Computed values

Task: estimate the HSE06 on r2SCAN geometries result for an H atom (of a hydroxyl; nearest O at 0.967 and 2.31 Å; its O has Zn at 1.97 Å (which has 4 O), In at 2.11 Å (5 O)) at interstitial H (charge +1; as a hydroxyl; nearest metals Zn at 2.5 Å, In at 2.6 Å, Ga at 2.6 Å, In at 3.3 Å and Ga at 3.4 Å) in amorphous In-Ga-Zn-O (In:Ga:Zn = 4:2:3) (remark: such values missed their lab check, which had only other elements; a learned potential made the glass; includes a lasting rearrangement of the glass).
Answer: NQCC C_Q for ²H 0.301 MHz and EFG asymmetry parameter η 0.03

Task: estimate the r²SCAN result for an H atom (neighbours Zn at 1.72 Å (which has 3 O), In at 2.20 Å (5 O), In at 2.21 Å (5 O); nearest O at 2.37 and 2.64 Å) at interstitial H (charge -1; as H on metal; nearest metals Zn at 1.7 Å, In at 2.2 Å, In at 2.2 Å, Ga at 2.9 Å and In at 3.3 Å) in amorphous InGaZnO₄ with a low mass density of 4.75 g cm⁻³ (remark: such values missed their lab check, which had only other elements; a learned potential made the glass; usually not the lowest form at this charge; includes a lasting rearrangement of the glass).
Answer: NQCC C_Q for ²H 0.045 MHz and EFG asymmetry parameter η 0.41

Task: estimate the r²SCAN result for an H atom (of a hydroxyl; nearest O at 0.993 and 1.65 Å; its O has In at 2.20 Å (which has 4 O), In at 2.50 Å (6 O), In at 2.52 Å (6 O)) at interstitial H (charge -1; as a hydroxyl; nearest metals In at 2.3 Å, In at 2.6 Å, In at 2.7 Å, In at 2.8 Å and In at 3.0 Å) in amorphous In2O3 (remark: such values missed their lab check, which had only other elements; a learned potential made the glass; it may ionize in a larger cell; metals trap two of the electrons, and in HSE06 such forms are almost never as stable as charge +1; includes a lasting rearrangement of the glass).
Answer: NQCC C_Q for ²H 0.211 MHz and EFG asymmetry parameter η 0.11

Task: estimate the HSE06 on r2SCAN geometries result for an H atom (neighbours Ga at 1.56 Å (which has 3 O); nearest O at 2.76 and 2.77 Å) at an O vacancy holding two H (charge +2; as one H on metal and a hydroxyl; the missing O was bonded to 3 Ga; nearest metals Ga at 1.8 Å, Ga at 2.4 Å, Ga at 2.8 Å, Ga at 2.9 Å and Ga at 3.1 Å) in amorphous In-Ga-Zn-O (In:Ga:Zn = 1:4:1) (remark: such values missed their lab check, which had only other elements; a learned potential made the glass).
Answer: NQCC C_Q for ²H 0.077 MHz and EFG asymmetry parameter η 0.06

Task: estimate the r²SCAN result for an H atom (neighbours Ga at 1.65 Å (which has 3 O), In at 1.98 Å (5 O); nearest O at 2.62 and 2.73 Å) at an O vacancy holding one H (charge -1; as H on metal; the missing O was bonded to 2 In, 1 Ga and 1 Zn; nearest metals Ga at 2.0 Å, In at 2.2 Å, In at 2.2 Å, Zn at 2.3 Å and In at 3.4 Å) in amorphous In-Ga-Zn oxide (In:Ga:Zn = 5:1:3) (remark: such values missed their lab check, which had only other elements; a learned potential made the glass; it may ionize in a larger cell; metals trap two of the electrons, and in HSE06 such forms are almost never as stable as charge +1).
Answer: NQCC C_Q for ²H 0.070 MHz and EFG asymmetry parameter η 0.18

Q: What does r²SCAN give for an H atom (of a hydroxyl; nearest O at 0.982 and 1.83 Å; its O has In at 2.18 Å (which has 5 O), In at 2.19 Å (5 O)) at interstitial H (charge +1; as a hydroxyl; nearest metals In at 2.6 Å, In at 2.6 Å, In at 3.0 Å, In at 3.1 Å and In at 3.2 Å) in amorphous In-Ga-Zn oxide (In:Ga:Zn = 10:1:1) (remark: such values missed their lab check, which had only other elements; a learned potential made the glass; includes a lasting rearrangement of the glass)?
A: The NQCC C_Q for ²H is 0.241 MHz and the EFG asymmetry parameter η is 0.08.

Task: estimate the r²SCAN result for an H atom (of a hydroxyl; nearest O at 1.000 and 1.62 Å; its O has Zn at 2.03 Å (which has 5 O), In at 2.18 Å (6 O), In at 2.36 Å (6 O)) at interstitial H (charge -1; as a hydroxyl; nearest metals Zn at 2.5 Å, In at 2.6 Å, In at 2.8 Å, In at 2.9 Å and In at 2.9 Å) in amorphous In-Zn-O with In:Zn = 5:1 (remark: such values missed their lab check, which had only other elements; a learned potential made the glass; it may ionize in a larger cell; metals trap two of the electrons, and in HSE06 such forms are almost never as stable as charge +1; includes a lasting rearrangement of the glass).
Answer: NQCC C_Q for ²H 0.190 MHz and EFG asymmetry parameter η 0.02

Q: What does r²SCAN give for an H atom (of a hydroxyl; nearest O at 0.976 and 1.95 Å; its O has Ga at 1.89 Å (which has 4 O), Zn at 2.05 Å (3 O), Zn at 2.26 Å (5 O)) at interstitial H (charge -1; as a hydroxyl; nearest metals Zn at 2.4 Å, Zn at 2.5 Å, Ga at 2.5 Å, Ga at 2.8 Å and In at 3.2 Å) in amorphous In-Ga-Zn-O (In:Ga:Zn = 1:1:4) (remark: such values missed their lab check, which had only other elements; a learned potential made the glass; it may ionize in a larger cell; metals trap two of the electrons, and in HSE06 such forms are almost never as stable as charge +1; includes a lasting rearrangement of the glass)?
A: The NQCC C_Q for ²H is 0.264 MHz and the EFG asymmetry parameter η is 0.01.

Task: estimate the LAK on r2SCAN geometries result for an H atom (neighbours In at 1.84 Å (which has 5 O), Ga at 2.15 Å (4 O); nearest O at 2.59 and 2.72 Å) at interstitial H (charge -1; as H on metal; nearest metals In at 1.8 Å, Ga at 2.1 Å, Ga at 3.1 Å, Ga at 3.4 Å and Ga at 3.7 Å) in amorphous In-Ga-O with In:Ga = 1:2 (remark: such values missed their lab check, which had only other elements; a learned potential made the glass; usually not the lowest form at this charge).
Answer: NQCC C_Q for ²H 0.058 MHz and EFG asymmetry parameter η 0.08

Q: What does r²SCAN give for an H atom (of a hydroxyl; nearest O at 0.969 and 2.06 Å; its O has Ga at 1.91 Å (which has 4 O), In at 2.24 Å (6 O)) at interstitial H (charge -1; as a hydroxyl; nearest metals Ga at 2.4 Å, In at 2.6 Å, In at 2.7 Å, In at 2.8 Å and In at 3.2 Å) in amorphous In-Ga-Zn-O (In:Ga:Zn = 4:1:1) (remark: such values missed their lab check, which had only other elements; a learned potential made the glass; metals trap two of the electrons, and in HSE06 such forms are almost never as stable as charge +1; includes a lasting rearrangement of the glass)?
A: The NQCC C_Q for ²H is 0.285 MHz and the EFG asymmetry parameter η is 0.05.

Q: What does r²SCAN give for an H atom (neighbours Ga at 1.82 Å (which has 4 O), In at 1.86 Å (5 O); nearest O at 2.20 and 2.41 Å) at interstitial H (charge -1; as H on metal; nearest metals Ga at 1.8 Å, In at 1.9 Å, Ga at 2.8 Å, In at 3.1 Å and In at 3.3 Å) in amorphous In-Ga-Zn-O (In:Ga:Zn = 2:2:1) (remark: such values missed their lab check, which had only other elements; a learned potential made the glass; usually not the lowest form at this charge)?
A: The NQCC C_Q for ²H is 0.042 MHz and the EFG asymmetry parameter η is 0.52.

Q: What does HSE06 on r2SCAN geometries give for an H atom (neighbours Ga at 1.70 Å (which has 5 O), In at 2.00 Å (5 O); nearest O at 2.48 and 2.55 Å) at interstitial H (charge -1; as H on metal; nearest metals Ga at 1.7 Å, In at 2.0 Å, Ga at 2.7 Å, In at 3.3 Å and In at 3.3 Å) in amorphous In-Ga-O with In:Ga = 1:1 (remark: such values missed their lab check, which had only other elements; a learned potential made the glass; usually not the lowest form at this charge)?
A: The NQCC C_Q for ²H is 0.075 MHz and the EFG asymmetry parameter η is 0.04.